Task: estimate the r²SCAN result for Hf5Ru6Zn (Immm).
Answer: ⟨q_Bader⟩(Hf) 1.57 e, ⟨q_Bader⟩(Ru) -1.34 e and ⟨q_Bader⟩(Zn) 0.19 e

Q: What does r²SCAN+rVV10 give for C11H14N2O5 (P-1, No. 2)?
A: The ⟨q_Bader⟩(C) is 0.41 e, the ⟨q_Bader⟩(H) is 0.08 e, the ⟨q_Bader⟩(O) is -0.92 e and the ⟨q_Bader⟩(N) is -0.50 e.

Task: estimate the r²SCAN result for YIr2Al2 (P4/nmm, No. 129).
Answer: ⟨q_Bader⟩(Y) 1.86 e, ⟨q_Bader⟩(Ir) -2.88 e and ⟨q_Bader⟩(Al) 1.96 e

Q: What does r²SCAN give for CsZrF5 (P4/mmm)?
A: The ⟨q_Bader⟩(Cs) is 0.95 e, the ⟨q_Bader⟩(Zr) is 2.88 e and the ⟨q_Bader⟩(F) is -0.77 e.

Task: estimate the r²SCAN result for Pt14AuIn (Amm2, No. 38).
Answer: ⟨q_Bader⟩(Pt) -0.08 e, ⟨q_Bader⟩(Au) -0.09 e and ⟨q_Bader⟩(In) 1.15 e

Task: estimate the r²SCAN result for Cu2MgSnSe4 (Pmn21).
Answer: ⟨q_Bader⟩(Cu) 0.43 e, ⟨q_Bader⟩(Mg) 1.64 e, ⟨q_Bader⟩(Sn) 1.23 e and ⟨q_Bader⟩(Se) -0.93 e

Q: What does r²SCAN give for Sr2LaTaO6 (P21/c, No. 14)?
A: The ⟨q_Bader⟩(Sr) is 1.62 e, the ⟨q_Bader⟩(La) is 2.11 e, the ⟨q_Bader⟩(Ta) is 3.01 e and the ⟨q_Bader⟩(O) is -1.39 e.

Q: What does r²SCAN give for Na2Hg2IrO6 (C2/m)?
A: The ⟨q_Bader⟩(Na) is 0.88 e, the ⟨q_Bader⟩(Hg) is 0.93 e, the ⟨q_Bader⟩(Ir) is 2.22 e and the ⟨q_Bader⟩(O) is -0.98 e.

Q: What does r²SCAN give for double perovskite Sr2TbRuO6?
A: The ⟨q_Bader⟩(Sr) is 1.62 e, the ⟨q_Bader⟩(Tb) is 2.14 e, the ⟨q_Bader⟩(Ru) is 2.15 e and the ⟨q_Bader⟩(O) is -1.26 e.

Q: What does r²SCAN give for Ca2Ti2O5Se2 (C2/m, No. 12)?
A: The ⟨q_Bader⟩(Ca) is 1.53 e, the ⟨q_Bader⟩(Ti) is 2.32 e, the ⟨q_Bader⟩(O) is -1.24 e and the ⟨q_Bader⟩(Se) is -0.75 e.

Q: What does r²SCAN give for Au4InGaSn2 (Imma)?
A: The ⟨q_Bader⟩(Au) is -0.75 e, the ⟨q_Bader⟩(In) is 0.78 e, the ⟨q_Bader⟩(Ga) is 0.63 e and the ⟨q_Bader⟩(Sn) is 0.79 e.

Task: estimate the r²SCAN+rVV10 result for Cs2LiLuBi2 (Ibam).
Answer: ⟨q_Bader⟩(Cs) 0.68 e, ⟨q_Bader⟩(Li) 0.87 e, ⟨q_Bader⟩(Lu) 1.53 e and ⟨q_Bader⟩(Bi) -1.88 e

Q: What does r²SCAN give for Fr3LaNb2O8 (P-3m1, No. 164)?
A: The ⟨q_Bader⟩(Fr) is 0.88 e, the ⟨q_Bader⟩(La) is 2.24 e, the ⟨q_Bader⟩(Nb) is 2.63 e and the ⟨q_Bader⟩(O) is -1.26 e.

Task: estimate the r²SCAN result for ZrPtZn (Cmcm, No. 63).
Answer: ⟨q_Bader⟩(Zr) 1.77 e, ⟨q_Bader⟩(Pt) -1.82 e and ⟨q_Bader⟩(Zn) 0.05 e

Task: estimate the r²SCAN+rVV10 result for HgGe2S4 (I4/m, No. 87).
Answer: ⟨q_Bader⟩(Hg) 0.02 e, ⟨q_Bader⟩(Ge) 1.43 e and ⟨q_Bader⟩(S) -0.72 e

Task: estimate the r²SCAN+U result for In2CrF8 (C2/m, No. 12).
Answer: ⟨q_Bader⟩(In) 2.23 e, ⟨q_Bader⟩(Cr) 1.65 e and ⟨q_Bader⟩(F) -0.76 e

Task: estimate the r²SCAN+rVV10 result for C2H7N (P21/c, No. 14).
Answer: ⟨q_Bader⟩(C) 0.17 e, ⟨q_Bader⟩(H) 0.11 e and ⟨q_Bader⟩(N) -1.14 e

Task: estimate the r²SCAN result for Ni5Cu2Zn2 (P-1, No. 2).
Answer: ⟨q_Bader⟩(Ni) -0.10 e, ⟨q_Bader⟩(Cu) -0.01 e and ⟨q_Bader⟩(Zn) 0.26 e

Q: What does r²SCAN give for LiScNiSn (F-43m)?
A: The ⟨q_Bader⟩(Li) is 0.83 e, the ⟨q_Bader⟩(Sc) is 1.42 e, the ⟨q_Bader⟩(Ni) is -1.19 e and the ⟨q_Bader⟩(Sn) is -1.06 e.

Q: What does r²SCAN+rVV10 give for SrRhBi2 (Cmcm, No. 63)?
A: The ⟨q_Bader⟩(Sr) is 1.42 e, the ⟨q_Bader⟩(Rh) is -0.81 e and the ⟨q_Bader⟩(Bi) is -0.30 e.

Task: estimate the r²SCAN result for Sr2PtGa3 (Pmm2, No. 25).
Answer: ⟨q_Bader⟩(Sr) 1.40 e, ⟨q_Bader⟩(Pt) -1.47 e and ⟨q_Bader⟩(Ga) -0.44 e

Task: estimate the r²SCAN result for La2Pd3Al5 (Ibam, No. 72).
Answer: ⟨q_Bader⟩(La) 1.45 e, ⟨q_Bader⟩(Pd) -2.31 e and ⟨q_Bader⟩(Al) 0.81 e

Q: What does r²SCAN give for KIO2F2 (Pca21)?
A: The ⟨q_Bader⟩(K) is 0.90 e, the ⟨q_Bader⟩(I) is 2.82 e, the ⟨q_Bader⟩(O) is -1.14 e and the ⟨q_Bader⟩(F) is -0.73 e.

Task: estimate the r²SCAN+U+rVV10 result for Na2CuBr4 (C2/m, No. 12).
Answer: ⟨q_Bader⟩(Na) 0.87 e, ⟨q_Bader⟩(Cu) 0.84 e and ⟨q_Bader⟩(Br) -0.64 e

Q: What does r²SCAN+rVV10 give for In3SbS6 (P21/m, No. 11)?
A: The ⟨q_Bader⟩(In) is 1.40 e, the ⟨q_Bader⟩(Sb) is 1.33 e and the ⟨q_Bader⟩(S) is -0.92 e.

Q: What does r²SCAN give for Nb3MoIr4 (Pmmm, No. 47)?
A: The ⟨q_Bader⟩(Nb) is 1.30 e, the ⟨q_Bader⟩(Mo) is 0.67 e and the ⟨q_Bader⟩(Ir) is -1.14 e.

Task: estimate the r²SCAN result for CaAu10Al2 (Fmmm, No. 69).
Answer: ⟨q_Bader⟩(Ca) 1.52 e, ⟨q_Bader⟩(Au) -0.57 e and ⟨q_Bader⟩(Al) 2.08 e

Q: What does r²SCAN give for Sc4GaCBi (Cmcm, No. 63)?
A: The ⟨q_Bader⟩(Sc) is 1.54 e, the ⟨q_Bader⟩(Ga) is -2.07 e, the ⟨q_Bader⟩(C) is -2.28 e and the ⟨q_Bader⟩(Bi) is -1.80 e.

Q: What does r²SCAN give for BaMgIn (Imm2, No. 44)?
A: The ⟨q_Bader⟩(Ba) is 1.11 e, the ⟨q_Bader⟩(Mg) is 0.81 e and the ⟨q_Bader⟩(In) is -1.92 e.

Task: estimate the r²SCAN result for Rh4Ir5 (I4/mmm).
Answer: ⟨q_Bader⟩(Rh) 0.09 e and ⟨q_Bader⟩(Ir) -0.07 e

Q: What does r²SCAN give for Rh2AuGe4 (R-3m)?
A: The ⟨q_Bader⟩(Rh) is -0.58 e, the ⟨q_Bader⟩(Au) is -0.48 e and the ⟨q_Bader⟩(Ge) is 0.41 e.

Task: estimate the r²SCAN+rVV10 result for In2GeTe6 (C2/c).
Answer: ⟨q_Bader⟩(In) 0.80 e, ⟨q_Bader⟩(Ge) 0.45 e and ⟨q_Bader⟩(Te) -0.34 e